Calculated properties

1. InGa6P3As4 (space group P1), neutral Ga vacancy (site 3 of 6), 28-atom cell: hybrid DFT (HSE06) calculated widest gap near the Fermi level 1.260 eV, calculated gap between filled and empty levels 0.000 eV
2. triclinic TiMo₃Se₇Te (space group P1, triclinic), S-for-Se substitution (site 3 of 7), on 1 of 14 sublattice sites: r²SCAN+D3(BJ) lattice constant a 3.354 Å, lattice constant b 5.841 Å, lattice constant c 13.43 Å, mean distance from the doped site to its 3 nearest neighbours 2.409 Å, change in volume per atom -0.774 %
3. trigonal K₃NaFe₂O₈ (space group P3̄m1, trigonal), Os-for-Fe substitution, on 1 of 4 sublattice sites: LDA+U net spin moment of the cell 8 μB, largest spin moment on one atom 1.705 μB
4. massicot (plumbous oxide), Na-for-Pb substitution, on 1 of 16 sublattice sites: DFT (PBEsol) (remark: doubtful: it includes the strain energy of another functional's geometry) substitution energy 0.7 eV
5. monoclinic RbO₂F₂(100) surface (space group C2/m, monoclinic), d_slab = 10.0 Å: DFT (PBEsol) density of states within about 0.2 eV of the Fermi level 0.562 states/eV per atom
6. SnPtGe (space group F-43m), neutral Ge vacancy, 24-atom cell: DFT (PBEsol) density of states within about 0.4 eV of the Fermi level 0.360 states/eV per atom
7. tetragonal spinel ZnV₂O₄, Mn-for-vanadium substitution, on 1 of 8 sublattice sites: hybrid DFT (HSE06) (remark: doubtful: the cell isn't fully relaxed) substitution energy 2.2 eV
8. monoclinic Zr₃TaSe₇Te (space group Cm, monoclinic): OFR2 (remark: doubtful: it includes the strain energy of another functional's geometry) formation energy -1.2 eV/atom
9. cubic RhNiAl₂ (space group Fm3̄m, cubic): PET-OMat-S (machine-learned potential) formation energy -0.8 eV/atom
10. chalcopyrite cadmium germanium diarsenide, Sb-for-Ge substitution, on 1 of 10 sublattice sites: DFT (r2SCAN) substitution energy 1.1 eV
11. hexagonal Zr₅RuSb₃ (space group P6₃/mcm, hexagonal), Ge-for-Sb substitution, on 1 of 12 sublattice sites: hybrid DFT (HSE06) substitution energy -0.2 eV
12. Cu2HgGeSTe3 (space group Cm), (010) surface, 12.7 Å film: PET-MAD-S 1.6 (machine-learned potential) surface energy 0.4 J/m2
13. tetragonal PdPt₃S₄ (space group P4₂/m, tetragonal), neutral Pt-site vacancy (site 1 of 2), 32-atom supercell, elemental reference states: DFT (r2SCAN) formation energy 2.4 eV
14. trigonal cobalt(II) antimonate(112̄0) surface (space group P3̄1m, trigonal), d_slab = 10.4 Å: hybrid DFT (HSE06) (remark: not the ground state) largest spin moment on one atom 2.766 μB
15. orthorhombic Ba₅Pd₂Au (space group Fmmm, orthorhombic), neutral Pd-site vacancy, 32-atom supercell, elemental reference states: DFT (r2SCAN) formation energy 1.6 eV
16. tetragonal TaNb₂Si₂(100) surface (space group P4/mbm, tetragonal), d_slab = 10.0 Å: PET-OMat-S (machine-learned potential) surface energy 2.4 J/m2